crystal & symmetry & case & theory & remark & result \\
\hline
La$_{3}$Pd$_{5}$Si & C2/m & nickel at the palladium position (12-fold site), 1 in 20 & GGA-PBEsol & - & N(E) within ~0.4 eV of E$_{F}$ 0.538 states/eV per atom \\
TiPdAl & P6$_{3}$/mmc & (10-10) slab, 11.5 Å film & r²SCAN & - & N(E) within ~0.2 eV of E$_{F}$ 0.857 states/eV per atom \\
Gd2S3 & Pnma & (001) surface, 15.1 Å film & HSE & - & largest local spin magnetic moment μ$_{spin}$ 7.020 μB \\
ordered Ge$_{1.5}$Si$_{1.5}$N$_{4}$ & P3 & gallium at the germanium position (site 1 of 2), 1 in 6 & r²SCAN & - & substitutional energy 1.21 eV \\
Ba3Sc2WO9 & P-3m1 & - & r²SCAN & - & lattice parameter a 5.823 Å; lattice parameter c 7.148 Å \\
Ga$_{3}$B$_{15}$P$_{16}$O$_{2}$ & P3 & far pair & LAK & - & N(E) within ~0.4 eV of E$_{F}$ 0.094 states/eV per atom \\
scandium antimonide & P6$_{3}$/mmc & (11-20) slab, 4.1 Å film & mBEEF & doubtful: it includes the strain energy of another functional's geometry & E$_{surf}$ 0.73 J m-2 \\
Si$_{2}$CGe & Fmm2 & (100) slab, 5.2 Å film & GGA-PBEsol & - & IP 4.89 eV \\
Nb$_{5}$Se$_{4}$ & I4/m & - & GFN1-xTB (tight binding) & - & N(E) within ~0.4 eV of E$_{F}$ 1.450 states/eV per atom \\
Ta$_{4}$WC$_{5}$ & C2/m & (100) slab, 18.0 Å film & r²SCAN & - & N(E) within ~0.2 eV of E$_{F}$ 0.335 states/eV per atom \\
Co3NiAg2Sb8 & Cm & - & GGA-PBEsol & - & E$_{form}$ -0.05 eV per atom \\
Pt$_{3}$Cu$_{2}$Al$_{10}$ & I4/mmm & zinc at the copper position, 1 in 4 & LDA & doubtful: it includes the strain energy of another functional's geometry & substitutional energy 0.48 eV \\